Computed values

Formula	Space group	System	Functional	Remark	Result
CsKAg2Te2	P-3m1	-	revPBE0+SOC	-	calculated smallest direct gap 2.069 eV
SrIn4	I4/mmm	-	LDA	-	DOS within ~0.2 eV of EF 0.255 states/eV per atom
Cd3MnSe4	R3m	-	HSE06	not the ground state	calculated band gap 1.35 eV
KC2O2	C2/m	-	TASK	doubtful	CBM effective mass 4.79 m0
K2Mg2PAs	P4mm	-	r2SCAN	-	CBM effective mass 0.20 m0
Mg2HgZn3Se6	P3m1	-	r2SCAN	without LO-TO splitting	top zone-centre optical mode 326 1/cm
Ir4Ni	R-3m	-3% biaxial strain in the (0001) plane	r2SCAN	without LO-TO splitting	top zone-centre optical mode 262 1/cm
CaScPt2Al	I-4m2	-	PBEsol	-	elastic constant C33 182.1 GPa; elastic constant C44 21.92 GPa; orientationally averaged unscreened plasma frequency 4.034 eV; Drude plasma frequency for light polarized in the basal plane 4.024 eV; unscreened plasma frequency along c 4.052 eV; orientationally averaged ρλ figure of merit 15.73 10⁻¹⁶ Ω m²